Computed values

reaction cyclo[CCHCH2CHCHCHCHCH]* → cyclo[CCCH2CHCHCHCHCH]* + H* on Al/Cu-terminated θ-CuAl2(101) by r2SCAN+rVV10//rev-vdW-DF2 (remark: the same calculation in rev-vdW-DF2 missed its lab check) -> energy barrier for the surface reaction from the adsorbed initial state 1.22 eV
the reaction HCOOH* → HCOO* + H* on Rh(211) precovered with 1.7 (MeCp) per nm², 1.78 nm² cell by r2SCAN+rVV10//rev-vdW-DF2 (remark: the same calculation in rev-vdW-DF2 missed its lab check on clean surfaces' barriers; the layer has a lower arrangement that the search missed; the slab's lower magnetic state isn't used) -> energy barrier for the surface reaction from the adsorbed initial state 0.24 eV, activation barrier for the back reaction starting from separately adsorbed products 1.37 eV
α-H elimination from adsorbed CpRu(CO)2(C2H5) to CpRu(CO)2(CHCH3)* + H* on Ru(10-15) precovered with 8.9 CO/nm², 1.69 nm² surface supercell by optB88-vdW//rev-vdW-DF2 (remark: the same calculation in rev-vdW-DF2 missed its lab check on clean surfaces' barriers) -> energy barrier for the surface reaction from the adsorbed initial state 0.17 eV
surface decomposition of AlHI2* to AlHI* + I* on the Al termination of Ni2Al3(10-11) by optB88-vdW//rev-vdW-DF2 (remark: the same calculation in rev-vdW-DF2 missed its lab check) -> energy barrier for the surface reaction from the adsorbed initial state 0.32 eV, transition-state energy referenced to the vapour-phase reactant -2.46 eV
the reaction AlH3(N(CH3)3)* → AlH2(N(CH3)3)* + H* on Al/Ni-terminated NiAl(110) precovered with 2.4 dmap per nm², 1.64 nm² cell, dmap: 1-dimethylamino-2-propoxide by RPBE//rev-vdW-DF2 (remark: the layer has a lower arrangement that the search missed) -> energy barrier for the surface reaction from the adsorbed initial state 0.07 eV
the reaction Ir(acac)(CO)2* → Ir(CO)2* + acac* on Ir(111) precovered with 5.6 CO per nm², 1.61 nm² cell, acac: acetylacetonate by RPBE//rev-vdW-DF2 (remark: DFT didn't follow the whole path; the reactant is unbound in this method, so this means little) -> energy barrier for the surface reaction from the adsorbed initial state 1.86 eV
the reaction HCOOH* → COOH* + H* on Mo(321) precovered with 1.2 PhEt per nm², 1.67 nm² cell, PhEt: ethylbenzene by rev-vdW-DF2 (remark: this method missed its lab check on clean surfaces' barriers) -> energy barrier for the surface reaction from the adsorbed initial state 0.37 eV, activation barrier for the back reaction starting from separately adsorbed products 0.99 eV
the reaction SiH3Cl* → SiH2Cl* + H* on Si-terminated PtSi(011) (axes b < a < c) precovered with 3.8 CH2CHCH2 per nm², 1.58 nm² cell by RPBE//rev-vdW-DF2 (remark: the reactant is unbound in this method, so this means little) -> energy barrier for the surface reaction from the adsorbed initial state 0.78 eV
reaction cyclo[CH2CHCHCHCHCH]* → C6H6* + H* on Mo/Si-terminated tetragonal MoSi2(110) by RPBE//rev-vdW-DF2 -> energy barrier for the surface reaction from the adsorbed initial state 0.63 eV
the reaction Al(N(CH3)2)Cl2* → Al(N(CH3)2)Cl* + Cl* on Al/Ru-terminated RuAl(110) by rev-vdW-DF2 (remark: this method missed its lab check) -> energy barrier for the surface reaction from the adsorbed initial state 0.18 eV, transition-state energy referenced to the vapour-phase reactant -2.47 eV